PET-OMat-S (machine-learned potential) run on BiLaRb2S4 (P2/m, no. 10), pressurized to 1 GPa finished: polycrystalline shear modulus in the Voigt-Reuss-Hill approximation = 22.25 GPa, modulus of elasticity (Hill average) = 56.64 GPa, Hill-averaged Poisson ratio = 0.273, polycrystalline longitudinal sound velocity = 3.953 km/s, S-wave velocity of the polycrystalline material = 2.210 km/s, elastic Debye temperature θD = 237.1 K